formula  theory  remark  result
film of Ag(111) on Na3P(0001)  r²SCAN+rVV10  this method failed a lab check: work of separation  work of separation per unit area 0.740 J/m2
film of NiSi2(111) on Mg(0001)  r²SCAN+rVV10  -  work of separation per unit area 1.66 J/m2; minimum distance across the interface d_min 2.58 angstrom; contact potential across the interface 0.758 eV